DFT results

When the band of the umbrella of CH3 bonded to Si (3 modes per cell) at the reacting site before the step O-SiMe3* + [AlMe2(OiPr)]2 → O-Al2Me3(OiPr)2* + SiMe4 (earlier: SiMe3(NMe2) binds at O-H and loses NMe2 as HNMe2) on α-cristobalite SiO2(101) with a single-silanol density of 4.9 nm⁻² (cell covering 1.6 square nanometres) is calculated with r2SCAN+rVV10 (remark: not checked against measurements), the infrared intensity (per cell, field normal to the surface) is 19 km/mol.
When an In atom (neighbours O at 2.08, 2.17, 2.19, 2.27 and 2.47 Å; nearest metal Ga at 2.97 Å; 1.94 Å from the defect) at an O vacancy with one H 2.3 Å away (charge 0; as H on metal; the missing O was bonded to 2 In and 1 Ga; the metals nearest to the vacant site are Ga at 1.6 Å, In at 1.9 Å, In at 3.3 Å, In at 3.4 Å and Ga at 3.6 Å) in amorphous In-Ga-Zn-O (In:Ga:Zn = 2:3:1) is calculated with HSE06 on r2SCAN geometries (remark: not checked against measurements; a learned potential made the glass; this method's Ga and In couplings were 30 to 70% too small in two measured radicals; the isotropic part lacks core polarization; this form is never the stable one in HSE06), the isotropic ¹¹⁵In hyperfine coupling is 2050 MHz, the principal ¹¹⁵In hyperfine value (smallest in size) is 1972 MHz, the principal ¹¹⁵In hyperfine value (middle in size) is 1975 MHz and the principal ¹¹⁵In hyperfine value (largest in size) is 2204 MHz.
We ran PBEsol on HSE06 geometries on the As–vacancy pair (E center) in Ge-I (at the measured lattice, charge -2, spin 1/2, about Cs symmetry, nucleus: As with 3 Ge at 2.47 to 2.48 Å, part of the defect, 3.52 Å from the atom with the most spin) (remark: probably depends on the cell's size; sensitive to the k-mesh) and found that its quadrupole coupling eQVzz/h of ⁷⁵As is -74.4 MHz and its net spin on the atom (in its Voronoi cell) is 0.007 electrons.
When the reaction Ir(EtCp)(cod)* → Ir(cod)* + (EtCp)* on Ir(211) precovered with 7.7 CO per nm² (1.82 nm² cell, cod: 1,5-cyclooctadiene) is calculated with harmonic transition-state theory on optB88-vdW//rev-vdW-DF2 (remark: the same calculation in rev-vdW-DF2 missed its lab check on clean surfaces' barriers; DFT didn't follow the whole path; may be too fast, as any rise to the separated fragments isn't counted), the log10 of the forward rate constant in s⁻¹ (200 °C) is 2.9, the log10 of the forward rate constant in s⁻¹ (300 °C) is 4.7 and the log10 of the forward rate constant in s⁻¹ (400 °C) is 5.9.
We ran r2SCAN+rVV10//rev-vdW-DF2 on SiHCl3 on Co/Si-terminated CoSi(100) with preadsorbed acac (2.6 nm⁻²) (1.56 nm² cell, acac: acetylacetonate) (remark: the same calculation in rev-vdW-DF2 missed its lab check on clean surfaces; a pose with a barely broken bond is lower; an adsorbed state may be short-lived; it may split as it lands; the slab's lower magnetic state isn't used; the clean surface's cell may differ in width; it binds differently on the clean surface) and found that its change in adsorption energy from the clean surface (positive if weaker) is 0.71 eV.
We ran r2SCAN-D4//ωB97X-D3(BJ) on Al(CH3CH(CH3)O)(CH3)F(g) + HF(g) → Al(CH3CH(CH3)O)F2(g) + CH4(g) and found that its reaction enthalpy at 298 K is -172.6 kJ/mol.
We ran PBEsol on r2SCAN geometries on Li_Ru in a-Ru50Ti50 (averaged over the different sites) (remark: not checked against measurements; a learned potential made the glass; only 2 sites gave a value; sites were chosen for an easy hop of the host's atom) and found that its barrier to hop into a neighbouring Ru vacancy is 0.30 eV.
We ran r2SCAN on a complex of a N substitutional on P and a Be substitutional on In in ZB InP (charge +2, Cs symmetry, local vibrational mode: the highest of 9 found about its light atoms, shared by the defect's Be and N) and found that its harmonic wavenumber is 1106 cm-1, its harmonic wavenumber (64-site cell, one k-point) is 1117 cm-1 and its harmonic wavenumber (¹⁵N in place of ¹⁴N at the defect's N) is 1084 cm-1.
We ran LC-ωPBE-D3(BJ)/SMD//B3LYP-D4 on Si–N bond cleavage by F⁻ in the silicon nitride cluster model SiF3-N(SiH3)2 in aqueous solution (associative path, 1 extra explicit water, 1 M etchant) (remark: this method missed its lab check; with so few waters the barrier may be far off; ωB97M-V's Si-N barriers are far below those from measured etch rates) and found that its Gibbs energy barrier at 25 °C (largest rise from the reactants or any minimum reached first) is 70.0 kJ/mol and its log10 of the Eyring rate per bond in s⁻¹ (25 °C, 1 mol/L of etchant) is 0.5.
We ran scalar-relativistic r2SCAN on an isolated neutral Ta–Hg atom pair (lowest-energy state found, separate α and β spatial orbitals) and found that its expectation value of S² (1 Å apart) is 8.76, its expectation value of S² (1.1 Å apart) is 8.76, its expectation value of S² (1.2 Å apart) is 8.76, its expectation value of S² (1.3 Å apart) is 8.76, its expectation value of S² (1.4 Å apart) is 8.76 and its expectation value of S² (1.5 Å apart) is 8.76.
We ran r2SCAN ΔSCF on a complex of an O vacancy and a Ti substitutional on Hf in hafnon (HfSiO4) (charge +2, atom: O with 2 Si at 1.65 to 1.76 Å and 1 Hf at 2.29 Å, 4.2 Å from the defect) (remark: such values missed their lab check) and found that its core-level O 1s binding-energy shift (relative to the perfect crystal) is 1.74 eV, its initial-state part of the O 1s shift (relative to the perfect crystal) is 1.55 eV and its final-state (screening) part of the O 1s shift (relative to the perfect crystal) is 0.19 eV.
When randomly distributed substitutional Ar on Rh sites in Rh [Fm-3m, cubic] (c = 5.8/100 per lattice site) is calculated with PBEsol, the density of states at the Fermi level is 1.3 states/(eV atom).
When Be on V's site in V2N [P-31m] (rich limits set by the pure elements or spontaneous vacancies, ignoring other compounds) is calculated with r2SCAN (remark: not checked against measurements), the solution energy (V-rich, Be from bulk Be) is 1.90 eV and the solution energy (N-rich, Be from bulk Be) is 0.25 eV.
We ran HSE06 on r2SCAN geometries on an O atom (bonded to 1 Ga and 3 Zn at 1.86 to 2.06 Å) in amorphous In-Ga-Zn-O (In:Ga:Zn = 3:1:1) (undefected host, quenched structure no. 5) (remark: such values missed their lab check; a learned potential made the glass) and found that its quadrupole coupling C_Q of ¹⁷O is -3.08 MHz.
We ran r2SCAN+rVV10 on the band of the bend of OH bonded to two Hf (the 3rd highest in wavenumber of 4 such; one mode per cell) at the reacting site after the step O-H* + RuCp2 → O-Ru(C5H5)* + CpH on hydroxylated (-111)-oriented monoclinic HfO2 surface with 2.3 × 10¹⁴ terminal and 2.3 × 10¹⁴ bridging OH per cm² (cell covering 1.3 square nanometres) (remark: such values missed their lab check in r2SCAN+rVV10; the product may have lower forms) and found that its harmonic wavenumber is 819 cm-1 and its harmonic wavenumber with D in place of H is 616 cm-1.
When a neutral S atom on C's site in H-covered C(110) diamond (cell cross-section 1.07 nm² parallel to the surface) is calculated with HSE06-D3(BJ)//r2SCAN+rVV10 (remark: r2SCAN+rVV10 missed its lab check; a carrier lies partly on the slab's underside; includes a rearrangement of the surface; its electronic state is in doubt; the reference's carrier lies at the surface, so it depends on that one's depth), the segregation energy from the fifth atomic layer to the top atomic layer, with that site's H gone to the gas as ½ H2 (negative if favourable) is -6.26 eV.
We ran r2SCAN on a complex of a N substitutional on O and a B substitutional on Mg in MgO [Fm-3m, cubic] (charge 0, Cs symmetry, local vibrational mode: the 4th highest of 4, shared by the defect's B and N) and found that its share of the mode's kinetic energy (on the defect's B) is 0.61, its share of the mode's kinetic energy (on the defect's N) is 0.14, its share of the mode's kinetic energy (on an O 1.47 Å from the defect's B, the higher in share of 2 such) is 0.06, its share of the mode's kinetic energy (on an O 1.47 Å from the defect's B, the lower in share of 2 such) is 0.06 and its angle of the motion from a ⟨111⟩ direction (for the defect's B) is 2 degrees.
When Mn-doped InAs (F-43m, 5.6×10²⁰ cm⁻³, 3.12% of In sites substituted) (without spin-orbit coupling, r2SCAN+rVV10 cell size and shape kept as before doping, periodically spaced neutral dopants) is calculated with LAK on r2SCAN geometries (remark: not checked against measurements), the share of the conduction band edge on Mn is 0.7 % and the spin splitting of the conduction band edge (minority minus majority) is 0.016 eV.
When Zr silicate Si-O scission by F⁻(aq) (cluster model SiF3-OZr(OH)3) (associative pathway, 3 additional explicit waters, etchant concentration 1 mol/L) is calculated with LC-ωPBE-D3(BJ)/SMD//B3LYP-D4 (remark: this method missed its lab check; includes the metal's uptake of water; the metal may hold too few waters; forms with a further bridge, which can be much lower, were left out), the Gibbs energy of the third intermediate relative to the separated reactants (adduct, 25 °C) is -53.4 kJ/mol, the Gibbs energy of the fourth transition state relative to the separated reactants (Si-O breaks, 25 °C) is -9.1 kJ/mol and the Gibbs energy of the product complex relative to the separated reactants (25 °C) is -28.9 kJ/mol.
When N2H4 adsorbed on Ru(0001) precovered with 2.9 PF3 per nm² (1.02 nm² cell) is calculated with rev-vdW-DF2, the shortest bond from adsorbate N to surface Ru is 2.19 Å, the N-H bond length within the adsorbate is 1.03 Å and the N-N bond length within the adsorbate is 1.48 Å.
We ran r2SCAN on a complex of a C vacancy and a Ti substitutional on Si in 4H-SiC (polytype 4H, defect charge -2, positions: C (4-fold Si coordination, 1.88-1.90 Å) and Si (4-fold C coordination, 1.88-1.89 Å)) and found that its Bader charge of Si (mean over 3 atoms 2.1 Å from the defect's centre) is 1.66 e, its Bader charge of C (mean over 3 atoms 2.6 Å from the defect's centre) is -2.59 e, its Bader charge of C (one atom 3.0 Å from the defect's centre) is -2.74 e, its Bader charge of C (mean over 2 atoms 3.2 Å from the defect's centre) is -2.74 e, its Bader charge of Si (mean over 4 atoms 3.3 Å from the defect's centre) is 2.74 e and its Bader charge of C (mean over 2 atoms 3.5 Å from the defect's centre) is -2.73 e.
When a Be substitutional on Ti in TiC [Fm-3m, cubic] (element-rich limits at μi = μi(pure element) or where a vacancy formation energy reaches zero, other compounds neglected) is calculated with r2SCAN (remark: not checked against measurements), the solution energy (Ti-rich, Be from bulk Be) is 4.04 eV and the solution energy (C-rich, Be from bulk Be) is 3.24 eV.
We ran LAK on r2SCAN geometries on an O atom (bonded to 2 In and 1 Ga; 2.74 Å from the defect) at an O vacancy (charge +2; the missing O was bonded to 2 In and 1 Zn; nearest metals Zn at 2.4 Å, Zn at 2.6 Å, In at 2.7 Å, In at 3.0 Å and In at 3.1 Å) in amorphous In-Ga-Zn-O (In:Ga:Zn = 2:1:3) (remark: such values missed their lab check; a learned potential made the glass; the sign means little, as η is near 1) and found that its quadrupole coupling C_Q of ¹⁷O is -4.51 MHz.
When a complex of a Be substitutional on Ga and an As substitutional on N in wurtzite GaN [P63mc, hexagonal] (charge -1, atom: Be with 3 N at 1.78 Å and 1 As at 2.12 Å, part of the defect) is calculated with r2SCAN ΔSCF (remark: such values missed their lab check, which had only other elements), the core-level Be 1s binding-energy shift (relative to Be on Ga's site at charge -1) is -0.53 eV.